DFT results

According to HSE, CrYTeO₆ [P-31c, No. 163] (remark: without scattering by spins) has a lattice thermal conductivity along a at 300 K by the Boltzmann equation in HSE06 of 14.57 W/(m K), a lattice thermal conductivity along b at 300 K by the Boltzmann equation in HSE06 of 14.57 W/(m K), a lattice thermal conductivity along c at 300 K by the Boltzmann equation in HSE06 of 9.49 W/(m K), a mean lattice thermal conductivity with one isotope of each element at 300 K by the Boltzmann equation in HSE06 of 13.02 W/(m K) and a lattice thermal conductivity in its best direction at 300 K by the Boltzmann equation in HSE06 of 14.57 W/(m K).

According to r²SCAN, InV₃N [Pm-3m, No. 221] has a volume of 13.5 Å³ per atom.

According to r2SCAN+rVV10, MgCdTe2 [R3m] has a density of 4.79 g/cm³, an energy above competing phases of 2 meV/atom and a cohesive energy of 2.81 eV/atom.

According to r2SCAN+rVV10, a Mg₂BaSb₂(20-21) slab [P-3m1, No. 164] has a surface energy of 0.64 J/m².

According to HSEsol, columbite-type V₂CdO₆ has a formation energy of -2.17 eV per atom.

According to r2SCAN+rVV10, BaTi2O5 [C2] has a bulk modulus of 137 GPa.

At the HSE06 with spin-orbit coupling level, BiCuTe2 [Pnma] shows a band gap by HSE06 with spin-orbit coupling of 0.40 eV and an inversion energy by HSE06 (negative if inverted) of 0.76 eV.

According to r2SCAN, from the optical spectrum, PdTiGe [P-62m, No. 189] has a plasma energy of the free electrons of 1.55 eV.

At the HSE06, with r2SCAN's spin-orbit correction level, GaZn₂AgSe₄ [I-42m, No. 121] shows a calculated band gap in the photodiode of 1.76 eV.

At the r2SCAN with the gap of HSE06, with independent particles level, ordered Hf₀.₇₅Zr₀.₂₅O₂ [P2, No. 3] shows a film's extinction coefficient k at 193 nm of 0.03 and a film's refractive index n at 193 nm of 2.76.

At the r2SCAN+U level, a Ni₂CaF₆(2-1-12) slab [P-31m, No. 162] shows a surface energy of 0.71 J/m².

At the r2SCAN with the coupling to phonons level, Nb₂CuCS₂ [P3m1, No. 156] shows a Sommerfeld coefficient γ in r2SCAN, with any correction for spin-orbit coupling of 5.70 mJ/(mol K²).

According to r²SCAN, TiZrCa₂Ge₂O₁₀ [P-1, No. 2] has a shear modulus of 63 GPa and a Young's modulus of 161 GPa.

According to r²SCAN, InCuMg₄ [C2/c, No. 15] has a spin polarisation of the current, negative for the minority spin of 0.00 %, a lowest plasma frequency of any direction of 4.96 eV, a highest plasma frequency of any direction of 5.83 eV, a resistivity times mean free path of 15.2 10⁻¹⁶ Ω m², a resistivity times mean free path, along the best axis of 13.7 10⁻¹⁶ Ω m² and a resistivity times mean free path, along the worst axis of 17.6 10⁻¹⁶ Ω m².

At the phonons at Γ and the response to a field (r2SCAN) level, WLu₆O₁₂ [R-3, No. 148] (temperature: 900, bands: hse06, carriers: electrons, doping: 19) shows a static permittivity, as AMSET was given it of 23.7 and a polar phonon's effective energy of 64 meV.

According to HSE, YLa₃O₆ [R-3, No. 148] has a calculated band gap of 5.39 eV.

According to HSE, Zn₄TeSe₂S [I-42m, No. 121] has a calculated band gap of 2.33 eV.

At the r²SCAN level, AlBeY₂BO₇ [P2₁, No. 4] shows a lattice thermal conductivity along a at 300 K by the Boltzmann equation in r2SCAN of 6.11 W/(m K), a lattice thermal conductivity along b at 300 K by the Boltzmann equation in r2SCAN of 5.84 W/(m K), a lattice thermal conductivity along c at 300 K by the Boltzmann equation in r2SCAN of 5.25 W/(m K), a free path beyond which half of the heat is carried at 300 K by the Boltzmann equation in r2SCAN of 64.0 nm, a mean lattice thermal conductivity with one isotope of each element at 300 K by the Boltzmann equation in r2SCAN of 5.75 W/(m K) and a share of the heat-carrying phonons' scattering that is by four-phonon collisions at 300 K by the Boltzmann equation in r2SCAN of 5.8 %.

At the r2SCAN+rVV10 level, ZrSiO₄ [I4₁/amd, No. 141] shows a formation energy of -3.48 eV per atom. In the lab, ZrSiO4 (I41/amd) shows a formation enthalpy of -2035.5 kJ/mol (zircon, 298 K, drop solution calorimetry).

At the HSE level, V₂Ni₂O₇ [P2₁/c, No. 14] shows a highest vibration at Γ, without the longitudinal shift, in HSE06 of 1014 cm⁻¹, a scattering efficiency of the strongest Raman line above 50 cm⁻¹ in HSE06 of 650.9 10⁻⁹ per cm and steradian, a scattering efficiency of all the Raman lines above 50 cm⁻¹, longitudinal ones aside, in HSE06 of 1643.1 10⁻⁹ per cm and steradian, a share of the strongest Raman line in the spectrum's area, in HSE06 of 40 % and a frequency of the strongest Raman line in HSE06 of 916 cm⁻¹.

According to r2SCAN, for the best-conducting or the mean polarisation, Ni₅Fe₇ [P4/mmm, No. 123] (remark: above a zero of ε1 at 1.29 eV that is too damped to count) has an energy of the lowest plasmon for the best-conducting or the mean polarisation of 12.07 eV.

At the r2SCAN+rVV10 level, an ordered CdTe₀.₂S₀.₈(310) slab [I-4, No. 82] shows a surface energy of 0.65 J/m².

According to r2SCANh, YScN2 [R-3m] has a net magnetic moment of 0.00 μB per atom.

At the Boltzmann equation in the hybrid HSE06 level, Ni₂CuSeO₆ [P1, No. 1] (remark: without scattering by spins) shows a ratio of the best direction's lattice thermal conductivity to the worst's at 300 K by the Boltzmann equation in HSE06 of 1.32, a lattice thermal conductivity in its worst direction at 300 K by the Boltzmann equation in HSE06 of 6.51 W/(m K) and a mean lattice thermal conductivity in HSE06 at 300 K of 7.57 W/(m K).

According to GGA-PBEsol, AlTi2V2N3 [P63/mmc] has a shear modulus of 151 GPa and a Young's modulus of 372 GPa.

At the r²SCAN level, W₅Nb₅Ta₂ [C2/m, No. 12] shows a width of the hyperbolic range of photon energy of 0.00 eV, a chroma C* of 2, a lightness L* of 79.4, a redness a* of 1, a yellowness b* of 2 and a least plasma energy over polarisations of 5.73 eV.

According to the Boltzmann equation for a metal (r2SCAN, scaled by Ziman's formula, with PBEsol's spin-orbit correction), Ta3Cu2 [I4/mmm] has a phonon-limited resistivity at 77 K by Ziman's formula in r2SCAN, with any correction for spin-orbit coupling of 4.55 μΩ cm.

At the r²SCAN level, an Al₅Ag₁₂Sr₂(11-20) slab [R-3m, No. 166] shows a surface energy of 0.94 J/m².

At the strained cells' levels (r2SCAN, without spin-orbit coupling) level, AlCdAgTe₃ [I-42d, No. 122] (temperature: 600, bands: hse06, carriers: electrons, doping: 19) shows an electrons' deformation potential of 5.7 eV.

At the the bands' velocities (r2SCAN, with PBEsol's spin-orbit correction) level, HfSiAs [P4/nmm, No. 129] shows a plasma energy in r2SCAN, with any correction for spin-orbit coupling of 5.08 eV.

At the Meep, on r2SCAN with the gap of HSE06 level, Cu2HgO4 [I41/a] shows a wire-grid extinction ratio at 248 nm of 19.6 dB and a wire-grid transmittance at 248 nm of 43 %.

According to r²SCAN, rock-salt TaC [Fm-3m, No. 225] (wavelength: 633, thickness: 10) has a mean absorption of a small sphere in water from 400 to 700 nm of 29.6 μm² per μm³, a mean absorption of a small sphere in water from 700 to 1350 nm of 3.3 μm² per μm³ and a mean ε2 of the transitions between bands from 800 to 2500 nm of 12.1.